{"compound": "pair of bare Cu(111) and, as its reference, amorphous Al2O3 with 7.2 OH/nm²", "system": "initial uptake of trimethylaluminium after the inhibitor acetic acid (100 Pa; a layer with a one-molecule gap in each cell wherever it stays), precursor at 10 Pa", "method": "transition-state theory on r2SCAN+rVV10 (no better than guessing on published processes)", "remark": "this method missed its lab check on sticking probabilities; first steps on ideal surfaces, not a film's selectivity; one patch of a glass that a learned potential made; the limits are for a further step that takes 1 s or no time; the slab has a lower form; this approach missed its lab check on selectivity; uptake on Al2O3 is rough; uptake on Cu(111) is rough", "lower limit of log10 of the uptake-rate ratio Cu(111)/Al2O3 at 150 °C": -0.2, "upper bound on log10 of the uptake-rate ratio, Cu(111) to Al2O3, at 150 °C": 2.2}